Simulation summary

Task: estimate the a photodiode's simulation (drift-diffusion, with G0W0's gap and AMSET on r²SCAN's bands) result for CaSnO3 [Pnma] (wavelength: 266, thickness: 1200, diameter: 40, bias: 3, gap: G0W0, bands: semilocal).
Answer: quantum efficiency under 266 nm illumination 0.00 % and bandwidth × quantum efficiency 0.00 GHz